First-principles data

* Si$_2$H$_6$ adsorbed on Ru(10-15) with an O precoverage of 8.9 nm⁻², 1.35 nm² cell: rev-vdW-DF2 (remark: it may split as it lands; the search may have missed a lower arrangement of the layer) Bader net charge Q$_{ads}$ 0.35 e, ΔWF on adsorption -0.50 eV, maximum harmonic vibrational wavenumber of the adsorbate 2179 cm⁻¹
* Mo((CH3)3CN)2Cl2 adsorbed on Mo(110) precovered with 3.4 C2H5 per nm², 1.75 nm² cell: rev-vdW-DF2 (remark: it may split as it lands) Bader net charge Q$_{ads}$ -1.90 e, ΔWF on adsorption -0.12 eV, maximum harmonic vibrational wavenumber of the adsorbate 3038 cm⁻¹
* BH$_3$ adsorbed on the (111) surface of rhodium precovered with 1.3 hfac per nm², 1.57 nm² cell, hfac: hexafluoroacetylacetonate: rev-vdW-DF2 Bader net charge Q$_{ads}$ -0.02 e, ΔWF on adsorption -0.07 eV, maximum harmonic vibrational wavenumber of the adsorbate 1911 cm⁻¹
* RuCl2(CO)3 on Al-terminated RuAl(100) with 13.0 H atoms per nm² preadsorbed, surface cell area 1.07 nm²: rev-vdW-DF2 (remark: the layer rearranges into a higher form than its reference, and a lower one may exist; it may split as it lands) Bader net charge Q$_{ads}$ -1.74 e, ΔWF on adsorption -0.45 eV, maximum harmonic vibrational wavenumber of the adsorbate 2055 cm⁻¹
* Zr(cyclo[CCHCHCHCH])(CH3)2Cp adsorbed on Al-terminated D023-ZrAl3(110): rev-vdW-DF2 Bader net charge Q$_{ads}$ -0.95 e, work function change upon adsorption at one adsorbate per 2.45 nm² -0.23 eV, maximum harmonic vibrational wavenumber of the adsorbate 3156 cm⁻¹
* SiCl$_3$ on Si-terminated Mo$_3$Si(110) with 14.8 F atoms per nm² preadsorbed, 1.35 nm² cell: rev-vdW-DF2 (remark: the surface itself rearranges; the layer rearranges into a higher form than its reference, and a lower one may exist; the layer has a lower arrangement that the search missed; may include a further rebuilding of the surface) Bader net charge Q$_{ads}$ -0.02 e, ΔWF on adsorption -0.23 eV, maximum harmonic vibrational wavenumber of the adsorbate 559 cm⁻¹
* pyridine adsorbed on fluorinated anatase TiO2(001), with 4.7 terminal F per nm², coverage 0.78 per nm², intact: r2SCAN+rVV10 (remark: the real surface's reconstruction is left out) sum of the net atomic Bader charges over the adsorbate 0.17 e, vacuum-level change caused by the adsorbate -1.48 eV
* adsorbed CF$_2$ on clean NiO(100), coverage 0.73 per nm², intact: r2SCAN+rVV10 (remark: no Hubbard U) sum of the net atomic Bader charges over the adsorbate -0.05 e, vacuum-level change caused by the adsorbate 0.42 eV, adsorbate spin magnetic moment from Hirshfeld partitioning (absolute value) 0.08 Bohr magnetons